Calculated properties

With r²SCAN+rVV10, we obtain for the etch step *ReO2 + *O → ReO3(g) (the Re is an adatom, and takes O from the terrace) on Re(0001) with 1.0 O per nm² on its terrace (1.05 nm² cell) a Re-O distance at the transition state (a bond that the reaction forms) of 2.04 Å, a Re-O distance at the transition state (a bond that the reaction breaks, shortest of 3) of 2.12 Å, a Re-O distance at the transition state (a bond that the reaction breaks, longest of 3) of 4.47 Å and a lower bound on the transition state's imaginary frequency of 79 cm-1.